## α-cristobalite SiO2(101) with 4.9 single silanols per nm², band of the Si-O stretch of OH bonded to Si (mixed with the motion of the slab's own bonds; the higher in wavenumber of 2 such; 2 modes per cell) at the reacting site after the step O-H* + SiMe3(NC4H8) → O-SiMe2(NC4H8)* + CH4, 1.6 nm² cell
PBEsol results
remark: not checked against measurements; the product may have lower forms
IR intensity per cell with the field normal to the surface: 53 km/mol